According to r²SCAN, Nb2ScC2P (P63/mmc) has a line resistivity at 8 nm linewidth and 300 K (square cross-section, r2SCAN) of 56.3 uOhm cm. According to r²SCAN+rVV10, La3Si2As2 (R-3m) has an average volume per atom of 25.9 Å^3/atom. According to r²SCAN+rVV10, GaCsSe2-mC16 (C2/c) has a dn_avg/dP of 59.29 10⁻³ per GPa, a maximum acousto-optic figure of merit M2 for longitudinal waves of 130.16 10⁻¹⁵ s³/kg and a highest value of the Brillouin figure n⁷p²/(ρv) of 926 10⁻⁹ m² s/kg. At the r²SCAN level, Ti2NH2 (P-3m1) shows an average volume per atom of 8.0 Å^3/atom. At the r²SCAN level, Ag2MgLi (Fm-3m) shows an average volume per atom of 16.9 Å^3/atom. According to r²SCAN, LiSrHg2 (Fm-3m) has a hyperbolic bandwidth of 0.00 eV, a CIELAB chroma of 22, a L* colour parameter of 87, a red–green coordinate a* of 0.00, a b* (yellowness/blueness) of 22 and a smallest principal value of ħω_p of 6.19 eV. According to r²SCAN, BiPbO2I (I4mm) has an average volume per atom of 22.7 Å^3/atom. According to r²SCAN, SnPd2Mg (Cmcm) has a hyperbolic bandwidth of 0.00 eV, a CIELAB chroma of 7, a L* colour parameter of 81, a red–green coordinate a* of -1, a b* (yellowness/blueness) of 7 and a smallest principal value of ħω_p of 5.00 eV. At the r²SCAN level, tetragonal CuZr2 shows a phonon-limited resistivity at 300 K along the most conductive direction (r2SCAN) of 31.67 uOhm cm, a maximum-to-minimum directional resistivity ratio from the r²SCAN functional of 1.31, an electrical resistivity due to phonon scattering at 77 K, calculated with Ziman's formula and the r2SCAN functional of 6.83 uOhm cm, a phonon-limited (1/ρ)(dρ/dT) at T = 300 K from r2SCAN of 0.348 % per K, a Drude momentum relaxation time at T = 300 K calculated with r²SCAN of 9.7 fs and an unscreened plasma frequency ωp from the r²SCAN functional of 3.83 eV. At the r²SCAN level, Tc2NbSb (Fm-3m) shows a total magnetic moment per atom of 0.00 Bohr magnetons per atom. At the r²SCAN level, IrNaO3 (Cmcm) shows a width of the transparency window above the lowest plasmon of 0.36 eV, a hyperbolic bandwidth of 1.44 eV, a CIELAB chroma of 16, a L* colour parameter of 55, a red–green coordinate a* of -14 and a b* (yellowness/blueness) of -7. At the r²SCAN+rVV10 level, HfCaTl2S4 (C2/c) shows a hole effective mass in the heaviest direction of 0.66 m_0, a vertical energy spacing from the valence band edge to the next band below of 0.97 eV, a smallest vertical gap to the next band up among states near the conduction band edge of 0.00 eV and a smallest separation ΔE_min to the next band for near-edge hole states of 0.87 eV. At the r²SCAN level, KLi2PS4 (I-42m) shows an enthalpy of formation of -1.13 eV per atom. At the r²SCAN level, LiMgPdGe (F-43m) shows a total magnetic moment per atom of 0.00 Bohr magnetons per atom. At the r²SCAN level, CsGaO2 (Cmc21) shows a total magnetic moment per atom of 0.00 Bohr magnetons per atom. At the r²SCAN+rVV10 level, InSbSi2Te6 (R3) shows a me* of 0.34 m_0.